Computed values

## monoclinic Ca2Ir2ZnSn3 [No. 8]
DFT (r2SCAN) results
reflectivity for light of wavelength 450 nm: 42 %
reflectivity for light of wavelength 550 nm: 46 %
reflectivity for light of wavelength 633 nm: 50 %
reflectivity for light of wavelength 650 nm: 52 %